{"compound": "wurtzite Al₀.₇₅Sc₀.₂₅N(0001) thin-film capacitor with its top and bottom Mo(110) electrodes shorted together", "system": "8 cation planes thick, ordered alloy with zigzag chains of the rarer cation, bcc Mo strained to fit the film, abrupt single-domain model, at the interface that the polarization points toward", "method": "r2SCAN+rVV10", "remark": "not checked against measurements; the electrode is strained by up to 6.3%", "height of the first electrode layer above the film's outermost cations [Å]": 2.63, "interface-plane rumpling on the electrode side [Å]": 0.49, "area-normalized Bader charge of the adjacent half-electrode [e/nm²]": -3.56, "average Bader charge per N atom in the film's outermost N layer [e]": -2.25, "maximum height of the film's N atoms above its outermost cation plane [Å]": -0.21}
{"compound": "wurtzite AlN(0001) thin-film capacitor with its top and bottom Cu(111) electrodes shorted together", "system": "8 cation planes thick, fcc Cu strained to fit the film, abrupt single-domain model, at the interface that the polarization points toward", "method": "r2SCAN+rVV10", "remark": "not checked against measurements", "height of the first electrode layer above the film's outermost cations [Å]": 2.33, "interface-plane rumpling on the electrode side [Å]": 0.19, "area-normalized Bader charge of the adjacent half-electrode [e/nm²]": -5.14, "average Bader charge per N atom in the film's outermost N layer [e]": -2.40, "maximum height of the film's N atoms above its outermost cation plane [Å]": -0.61}
{"compound": "shorted ZrO₂-based FeCAP (Pca21 phase, (111) orientation) with Mo(111) electrodes", "system": "6 cation planes thick, bcc Mo strained to fit the film, abrupt single-domain model, polarization counted from cubic fluorite, at the interface that the polarization points away from", "method": "r2SCAN+rVV10", "remark": "not checked against measurements; the electrode is strained by up to 6.8%", "height of the first electrode layer above the film's outermost cations [Å]": 2.52, "interface-plane rumpling on the electrode side [Å]": 0.14, "area-normalized Bader charge of the adjacent half-electrode [e/nm²]": 2.61, "average Bader charge per O atom in the film's outermost O layer [e]": -1.30, "maximum height of the film's O atoms above its outermost cation plane [Å]": 1.28}
{"compound": "short-circuited TiN(111)/Hf₀.₅Zr₀.₅O₂(001)/TiN(111) capacitor with a polar Pca2_1 film and Ti-terminated electrodes", "system": "8 cation planes thick, ordered alloy, rock-salt TiN strained to fit the film, abrupt single-domain model, polarization counted from cubic fluorite, with 1 O removed for each outermost cation at its top interface, polarized toward the top interface, at the interface that the polarization points toward", "method": "r2SCAN+rVV10", "remark": "not checked against measurements; the film reconstructed here", "height of the first electrode layer above the film's outermost cations [Å]": 2.54, "interface-plane rumpling on the electrode side [Å]": 0.09, "area-normalized Bader charge of the adjacent half-electrode [e/nm²]": 0.56}
{"compound": "a shorted capacitor of tetragonal (P4mm) BaTiO3 (001) between Ir-ended IrAl(001) electrodes", "system": "17 cation planes thick, ending in TiO2, CsCl-type IrAl strained to fit the film, abrupt single-domain model, at the interface that the polarization points toward", "method": "r2SCAN+rVV10", "remark": "not checked against measurements; the electrode is strained by up to 6.2%", "height of the first electrode layer above the film's outermost cations [Å]": 1.96, "interface-plane rumpling on the electrode side [Å]": 0.00, "area-normalized Bader charge of the adjacent half-electrode [e/nm²]": 0.19, "average Bader charge per O atom in the film's outermost O layer [e]": -1.17, "maximum height of the film's O atoms above its outermost cation plane [Å]": -0.12}
{"compound": "a shorted capacitor of polar (Pca21) Hf0.5Zr0.5O2 (001) between W(111) electrodes", "system": "8 cation planes thick, ordered alloy, bcc W strained to fit the film, abrupt single-domain model, polarization counted from cubic fluorite, at the interface that the polarization points toward", "method": "r2SCAN+rVV10", "remark": "not checked against measurements; the electrode is strained by up to 6.7%; the film reconstructed here", "height of the first electrode layer above the film's outermost cations [Å]": 2.17, "interface-plane rumpling on the electrode side [Å]": 0.31, "area-normalized Bader charge of the adjacent half-electrode [e/nm²]": -0.67, "average Bader charge per O atom in the film's outermost O layer [e]": -1.28, "maximum height of the film's O atoms above its outermost cation plane [Å]": 0.83}
{"compound": "short-circuited LaNiO₃(001)/ZrO₂(001)/LaNiO₃(001) capacitor with a polar Pca2_1 film and LaO-terminated electrodes", "system": "8 cation planes thick, cubic perovskite LaNiO3 strained to fit the film, abrupt single-domain model, polarization counted from cubic fluorite, at the interface that the polarization points away from", "method": "r2SCAN+rVV10", "remark": "not checked against measurements; the electrode is strained by up to 5.7%; an electrode reconstructed", "height of the first electrode layer above the film's outermost cations [Å]": 2.74, "interface-plane rumpling on the electrode side [Å]": 0.95, "area-normalized Bader charge of the adjacent half-electrode [e/nm²]": 2.29, "average Bader charge per O atom in the film's outermost O layer [e]": -1.32, "maximum height of the film's O atoms above its outermost cation plane [Å]": 1.20}
{"compound": "a shorted capacitor of polar (Pca21) HfO2 (111) between Al(111) electrodes", "system": "6 cation planes thick, fcc Al strained to fit the film, abrupt single-domain model, polarization counted from cubic fluorite, at the interface that the polarization points toward", "method": "r2SCAN+rVV10", "remark": "not checked against measurements", "height of the first electrode layer above the film's outermost cations [Å]": 2.94, "interface-plane rumpling on the electrode side [Å]": 0.44, "area-normalized Bader charge of the adjacent half-electrode [e/nm²]": 0.85, "average Bader charge per O atom in the film's outermost O layer [e]": -1.42, "maximum height of the film's O atoms above its outermost cation plane [Å]": 0.89}
{"compound": "wurtzite Al₀.₆₇Sc₀.₃₃N(0001) thin-film capacitor with its top and bottom Al(111) electrodes shorted together", "system": "8 cation planes thick, ordered alloy with zigzag chains of the rarer cation, fcc Al strained to fit the film, abrupt single-domain model, with 1/3 N removed for each outermost cation at its top interface, polarized away from the top interface, at the interface that the polarization points toward", "method": "r2SCAN+rVV10", "remark": "not checked against measurements", "height of the first electrode layer above the film's outermost cations [Å]": 2.69, "interface-plane rumpling on the electrode side [Å]": 0.07, "area-normalized Bader charge of the adjacent half-electrode [e/nm²]": -2.88, "average Bader charge per N atom in the film's outermost N layer [e]": -2.24, "maximum height of the film's N atoms above its outermost cation plane [Å]": -0.52}
{"compound": "a shorted capacitor of wurtzite AlN (0001) between SrO-ended SrIrO3(001) electrodes", "system": "8 cation planes thick, cubic perovskite SrIrO3 strained to fit the film, abrupt single-domain model, at the interface that the polarization points away from", "method": "r2SCAN+rVV10", "remark": "not checked against measurements; an electrode reconstructed", "height of the first electrode layer above the film's outermost cations [Å]": 2.96, "interface-plane rumpling on the electrode side [Å]": 0.54, "area-normalized Bader charge of the adjacent half-electrode [e/nm²]": 3.68, "average Bader charge per N atom in the film's outermost N layer [e]": -2.20, "maximum height of the film's N atoms above its outermost cation plane [Å]": 0.58}
{"compound": "capacitor stack at 0 V (film: wurtzite GaN (0001), both electrodes: B-terminated ZrB₂ (0001))", "system": "8 cation planes thick, AlB2-type ZrB2 strained to fit the film, abrupt single-domain model, at the interface that the polarization points toward", "method": "r2SCAN+rVV10", "remark": "not checked against measurements", "height of the first electrode layer above the film's outermost cations [Å]": 2.20, "interface-plane rumpling on the electrode side [Å]": 0.03, "area-normalized Bader charge of the adjacent half-electrode [e/nm²]": -3.11, "average Bader charge per N atom in the film's outermost N layer [e]": -1.59, "maximum height of the film's N atoms above its outermost cation plane [Å]": -0.68}
{"compound": "a shorted capacitor of wurtzite Al0.67Sc0.33N (0001) between Pt(111) electrodes", "system": "8 cation planes thick, ordered alloy with zigzag chains of the rarer cation, at -1% biaxial strain, fcc Pt strained to fit the film, abrupt single-domain model, at the interface that the polarization points toward", "method": "r2SCAN+rVV10", "remark": "not checked against measurements", "height of the first electrode layer above the film's outermost cations [Å]": 2.43, "interface-plane rumpling on the electrode side [Å]": 0.11, "area-normalized Bader charge of the adjacent half-electrode [e/nm²]": -5.51, "average Bader charge per N atom in the film's outermost N layer [e]": -2.18, "maximum height of the film's N atoms above its outermost cation plane [Å]": -0.50}
{"compound": "a shorted capacitor of tetragonal (P4mm) BaTiO3 (001) between Cr(001) electrodes", "system": "17 cation planes thick, ending in BaO, bcc Cr strained to fit the film, abrupt single-domain model, polarity named as it started, at the interface that the polarization points away from", "method": "r2SCAN+rVV10", "remark": "not checked against measurements; the film lost most of its polarization as it relaxed", "height of the first electrode layer above the film's outermost cations [Å]": 2.53, "interface-plane rumpling on the electrode side [Å]": 0.40, "area-normalized Bader charge of the adjacent half-electrode [e/nm²]": 2.09, "average Bader charge per O atom in the film's outermost O layer [e]": -1.25, "maximum height of the film's O atoms above its outermost cation plane [Å]": 0.57}
{"compound": "a shorted capacitor of tetragonal (P4mm) PbTiO3 (001) between Pt(001) electrodes", "system": "13 cation planes thick, ending in TiO2, fcc Pt strained to fit the film, abrupt single-domain model, at the interface that the polarization points away from", "method": "r2SCAN+rVV10", "remark": "not checked against measurements", "height of the first electrode layer above the film's outermost cations [Å]": 2.34, "interface-plane rumpling on the electrode side [Å]": 0.00, "area-normalized Bader charge of the adjacent half-electrode [e/nm²]": 1.49, "average Bader charge per O atom in the film's outermost O layer [e]": -1.10, "maximum height of the film's O atoms above its outermost cation plane [Å]": 0.26}
{"compound": "capacitor stack at 0 V (film: wurtzite GaN (0001), both electrodes: N-terminated MoN (0001))", "system": "8 cation planes thick, NiAs-type MoN strained to fit the film, abrupt single-domain model, at the interface that the polarization points toward", "method": "r2SCAN+rVV10", "remark": "not checked against measurements; an electrode reconstructed", "height of the first electrode layer above the film's outermost cations [Å]": 1.83, "interface-plane rumpling on the electrode side [Å]": 0.01, "area-normalized Bader charge of the adjacent half-electrode [e/nm²]": -6.16, "average Bader charge per N atom in the film's outermost N layer [e]": -1.58, "maximum height of the film's N atoms above its outermost cation plane [Å]": -0.69}
{"compound": "a shorted capacitor of tetragonal (P4mm) KNbO3 (001) between Rh(001) electrodes", "system": "17 cation planes thick, ending in KO, fcc Rh strained to fit the film, abrupt single-domain model, at the interface that the polarization points toward", "method": "r2SCAN+rVV10", "remark": "not checked against measurements", "height of the first electrode layer above the film's outermost cations [Å]": 2.56, "interface-plane rumpling on the electrode side [Å]": 0.31, "area-normalized Bader charge of the adjacent half-electrode [e/nm²]": 0.65, "average Bader charge per O atom in the film's outermost O layer [e]": -1.13, "maximum height of the film's O atoms above its outermost cation plane [Å]": 0.22}
{"compound": "zero-bias MIM junction of FE Hf₀.₅Zr₀.₅O₂(001) (Pca2_1) with Ag(111) on both sides", "system": "8 cation planes thick, ordered alloy, fcc Ag strained to fit the film, abrupt single-domain model, polarization counted from cubic fluorite, at the interface that the polarization points toward", "method": "r2SCAN+rVV10", "remark": "not checked against measurements", "height of the first electrode layer above the film's outermost cations [Å]": 2.70, "interface-plane rumpling on the electrode side [Å]": 0.24, "area-normalized Bader charge of the adjacent half-electrode [e/nm²]": -1.83, "average Bader charge per O atom in the film's outermost O layer [e]": -1.28, "maximum height of the film's O atoms above its outermost cation plane [Å]": 0.31}
{"compound": "a shorted capacitor of wurtzite Al0.75Sc0.25N (0001) between Cu(111) electrodes", "system": "8 cation planes thick, ordered alloy with zigzag chains of the rarer cation, fcc Cu strained to fit the film, abrupt single-domain model, at the interface that the polarization points toward", "method": "r2SCAN+rVV10", "remark": "not checked against measurements", "height of the first electrode layer above the film's outermost cations [Å]": 2.40, "interface-plane rumpling on the electrode side [Å]": 0.36, "area-normalized Bader charge of the adjacent half-electrode [e/nm²]": -4.72, "average Bader charge per N atom in the film's outermost N layer [e]": -2.25, "maximum height of the film's N atoms above its outermost cation plane [Å]": -0.50}
{"compound": "short-circuited metal-ferroelectric-metal capacitor with (001)-oriented Pca21 Hf₀.₅Zr₀.₅O₂ and IrAl(110) electrodes", "system": "8 cation planes thick, ordered alloy, CsCl-type IrAl strained to fit the film, abrupt single-domain model, polarization counted from cubic fluorite, at the interface that the polarization points toward", "method": "r2SCAN+rVV10", "remark": "not checked against measurements", "height of the first electrode layer above the film's outermost cations [Å]": 2.55, "interface-plane rumpling on the electrode side [Å]": 0.53, "area-normalized Bader charge of the adjacent half-electrode [e/nm²]": -0.84, "average Bader charge per O atom in the film's outermost O layer [e]": -1.34, "maximum height of the film's O atoms above its outermost cation plane [Å]": 0.64}
{"compound": "(0001)-oriented wurtzite Al₀.₆₇Sc₀.₃₃N between short-circuited nitrogen-terminated HfN(111) electrodes", "system": "8 cation layers thick, ordered alloy with zigzag minority-cation chains, rock-salt HfN strained to match the film, abrupt single-domain model, interface with the polarization pointing toward it", "method": "r2SCAN+rVV10", "remark": "not checked against measurements; an electrode reconstructed", "height of the first electrode layer above the film's outermost cations [Å]": 1.99, "interface-plane rumpling on the electrode side [Å]": 0.03, "area-normalized Bader charge of the adjacent half-electrode [e/nm²]": -4.84, "average Bader charge per N atom in the film's outermost N layer [e]": -2.22, "maximum height of the film's N atoms above its outermost cation plane [Å]": -0.45}
{"compound": "short-circuited IrO₂(100)/ZrO₂(001)/IrO₂(100) capacitor with a polar Pca2_1 film and O-terminated electrodes", "system": "8 cation planes thick, rutile IrO2 strained to fit the film, single domain, polarization counted from cubic fluorite, polarity named as it started, at the interface that the polarization points toward", "method": "r2SCAN+rVV10", "remark": "not checked against measurements; the film didn't stay uniform, so its phase and any polarization are only the starting ones; an electrode reconstructed; an interface reacted; the film reconstructed here", "height of the first electrode layer above the film's outermost cations [Å]": 1.69, "interface-plane rumpling on the electrode side [Å]": 0.39, "area-normalized Bader charge of the adjacent half-electrode [e/nm²]": -1.32, "average Bader charge per O atom in the film's outermost O layer [e]": -1.14, "maximum height of the film's O atoms above its outermost cation plane [Å]": 1.15}
{"compound": "zero-bias MIM junction of FE Hf₀.₅Zr₀.₅O₂(111) (Pca2_1) with Ru(0001) on both sides", "system": "6 cation planes thick, ordered alloy, hcp Ru strained to fit the film, abrupt single-domain model, polarization counted from cubic fluorite, with 1/2 O added for each outermost cation at its top interface, polarized toward the top interface, at the interface that the polarization points away from", "method": "r2SCAN+rVV10", "remark": "not checked against measurements", "height of the first electrode layer above the film's outermost cations [Å]": 2.90, "interface-plane rumpling on the electrode side [Å]": 0.16, "area-normalized Bader charge of the adjacent half-electrode [e/nm²]": 1.46, "average Bader charge per O atom in the film's outermost O layer [e]": -1.24, "maximum height of the film's O atoms above its outermost cation plane [Å]": 1.00}
{"compound": "IrAl(001)/PbTiO₃(001)/IrAl(001) capacitor (P4mm film, Ir-terminated electrodes) under short-circuit boundary conditions", "system": "16 cation planes thick, ending in TiO2 below and PbO above, CsCl-type IrAl strained to fit the film, abrupt single-domain model, polarized away from the top interface, at the interface that the polarization points away from", "method": "r2SCAN+rVV10", "remark": "not checked against measurements; the electrode is strained by up to 8.3%", "height of the first electrode layer above the film's outermost cations [Å]": 2.57, "interface-plane rumpling on the electrode side [Å]": 0.21, "area-normalized Bader charge of the adjacent half-electrode [e/nm²]": 1.22, "average Bader charge per O atom in the film's outermost O layer [e]": -1.09, "maximum height of the film's O atoms above its outermost cation plane [Å]": 0.49}
{"compound": "T-phase (P4mm) BaTiO₃ (001) layer between two grounded Ag (001) contacts", "system": "16 cation planes thick, ending in TiO2 below and BaO above, fcc Ag strained to fit the film, abrupt single-domain model, polarized toward the top interface, reached by spontaneous reversal from the opposite polarity, at the interface that the polarization points away from", "method": "r2SCAN+rVV10", "remark": "not checked against measurements", "height of the first electrode layer above the film's outermost cations [Å]": 2.50, "interface-plane rumpling on the electrode side [Å]": 0.00, "area-normalized Bader charge of the adjacent half-electrode [e/nm²]": 1.28, "average Bader charge per O atom in the film's outermost O layer [e]": -1.23, "maximum height of the film's O atoms above its outermost cation plane [Å]": 0.17}
{"compound": "shorted Hf₀.₅Zr₀.₅O₂-based FeCAP (Pca21 phase, (111) orientation) with Ir(111) electrodes", "system": "8 cation planes thick, ordered alloy, fcc Ir strained to fit the film, abrupt single-domain model, polarization counted from cubic fluorite, at the interface that the polarization points toward", "method": "r2SCAN+rVV10", "remark": "not checked against measurements", "height of the first electrode layer above the film's outermost cations [Å]": 2.77, "interface-plane rumpling on the electrode side [Å]": 0.18, "area-normalized Bader charge of the adjacent half-electrode [e/nm²]": -1.37, "average Bader charge per O atom in the film's outermost O layer [e]": -1.24, "maximum height of the film's O atoms above its outermost cation plane [Å]": 0.78}
{"compound": "T-phase (P4mm) PbTiO₃ (001) layer between two grounded Rh (001) contacts", "system": "17 cation planes thick, ending in PbO, fcc Rh strained to fit the film, abrupt single-domain model, at the interface that the polarization points away from", "method": "r2SCAN+rVV10", "remark": "not checked against measurements", "height of the first electrode layer above the film's outermost cations [Å]": 2.57, "interface-plane rumpling on the electrode side [Å]": 0.23, "area-normalized Bader charge of the adjacent half-electrode [e/nm²]": 1.40, "average Bader charge per O atom in the film's outermost O layer [e]": -1.08, "maximum height of the film's O atoms above its outermost cation plane [Å]": 0.51}
{"compound": "a shorted capacitor of wurtzite Al0.67Sc0.33N (0001) between Au(111) electrodes", "system": "8 cation planes thick, ordered alloy with zigzag chains of the rarer cation, fcc Au strained to fit the film, abrupt single-domain model, at the interface that the polarization points toward", "method": "r2SCAN+rVV10", "remark": "not checked against measurements; an electrode reconstructed", "height of the first electrode layer above the film's outermost cations [Å]": 2.54, "interface-plane rumpling on the electrode side [Å]": 0.17, "area-normalized Bader charge of the adjacent half-electrode [e/nm²]": -4.65, "average Bader charge per N atom in the film's outermost N layer [e]": -2.22, "maximum height of the film's N atoms above its outermost cation plane [Å]": -0.48}
{"compound": "zero-bias MIM junction of FE Hf₀.₅Zr₀.₅O₂(001) (Pca2_1) with Al(111) on both sides", "system": "8 cation planes thick, ordered alloy, fcc Al strained to fit the film, abrupt single-domain model, polarization counted from cubic fluorite, at the interface that the polarization points toward", "method": "r2SCAN+rVV10", "remark": "not checked against measurements; the electrode is strained by up to 6.9%", "height of the first electrode layer above the film's outermost cations [Å]": 2.45, "interface-plane rumpling on the electrode side [Å]": 0.19, "area-normalized Bader charge of the adjacent half-electrode [e/nm²]": 1.52, "average Bader charge per O atom in the film's outermost O layer [e]": -1.47, "maximum height of the film's O atoms above its outermost cation plane [Å]": 0.48}
{"compound": "wurtzite Al₀.₆₇Sc₀.₃₃N(0001) thin-film capacitor with its top and bottom Nb(110) electrodes shorted together", "system": "8 cation planes thick, ordered alloy with zigzag chains of the rarer cation, bcc Nb strained to fit the film, abrupt single-domain model, at the interface that the polarization points toward", "method": "r2SCAN+rVV10", "remark": "not checked against measurements; the electrode is strained by up to 5.1%", "height of the first electrode layer above the film's outermost cations [Å]": 2.41, "interface-plane rumpling on the electrode side [Å]": 0.49, "area-normalized Bader charge of the adjacent half-electrode [e/nm²]": -0.35, "average Bader charge per N atom in the film's outermost N layer [e]": -2.23, "maximum height of the film's N atoms above its outermost cation plane [Å]": -0.39}
{"compound": "T-phase (P4mm) PbZr₀.₅Ti₀.₅O₃ (001) layer between two grounded Al (001) contacts", "system": "17 cation planes thick, ending in PbO, ordered alloy, fcc Al strained to fit the film, abrupt single-domain model, at the interface that the polarization points away from", "method": "r2SCAN+rVV10", "remark": "not checked against measurements; an electrode reconstructed", "height of the first electrode layer above the film's outermost cations [Å]": 2.73, "interface-plane rumpling on the electrode side [Å]": 0.90, "area-normalized Bader charge of the adjacent half-electrode [e/nm²]": 4.69, "average Bader charge per O atom in the film's outermost O layer [e]": -1.51, "maximum height of the film's O atoms above its outermost cation plane [Å]": 0.61}
{"compound": "a shorted capacitor of tetragonal (P42/nmc) ZrO2 (100) between Si-ended CoSi2(001) electrodes", "system": "8 cation planes thick, clamped to the polar phase's lattice, pseudocubic indices, fourfold axis in the plane along the polar phase's long axis, fluorite-type CoSi2 strained to fit the film, abrupt single-domain model, at the wider of its two interfaces", "method": "r2SCAN+rVV10", "remark": "not checked against measurements; the film's middle turned polar; the film reconstructed here", "height of the first electrode layer above the film's outermost cations [Å]": 2.48, "interface-plane rumpling on the electrode side [Å]": 0.11, "area-normalized Bader charge of the adjacent half-electrode [e/nm²]": 2.80, "average Bader charge per O atom in the film's outermost O layer [e]": -1.49, "maximum height of the film's O atoms above its outermost cation plane [Å]": 0.86}
{"compound": "wurtzite AlN(0001) thin-film capacitor with its top and bottom Cr(110) electrodes shorted together", "system": "8 cation planes thick, bcc Cr strained to fit the film, abrupt single-domain model, at the interface that the polarization points away from", "method": "r2SCAN+rVV10", "remark": "not checked against measurements", "height of the first electrode layer above the film's outermost cations [Å]": 2.47, "interface-plane rumpling on the electrode side [Å]": 0.48, "area-normalized Bader charge of the adjacent half-electrode [e/nm²]": 4.76, "average Bader charge per N atom in the film's outermost N layer [e]": -2.21, "maximum height of the film's N atoms above its outermost cation plane [Å]": 0.69}